Simulation summary

r²SCAN+rVV10 predicts that Cu₃NiAl₈ [Pm-3m] has a volume of 15.4 Å^3/atom.
AM05 predicts that Mg3STe2 [Imm2] has a volume of 29.6 Å^3/atom.
SCAN predicts that Si3Sb4 [Fd-3m] has a volume of 25.9 Å^3/atom.
SOGGA predicts that BaRh3Ga2 [P6/mmm] has a volume of 17.7 Å^3/atom.
HSE06+D3(BJ) predicts that Zr₂TiTe₆ [P-3m1] has a volume of 26.6 Å^3/atom.
r²SCAN predicts that ordered AgAl₀.₅Ga₀.₅S₀.₅Se₁.₅ [P1] has a volume of 23.8 Å^3/atom.
HSE predicts that Nb₁₁Os [Immm] (external pressure of 3 GPa) has a volume of 17.1 Å^3/atom.
r²SCAN+SOC gives Rh₂In₃ [P-3m1] a volume of 19.2 Å^3/atom.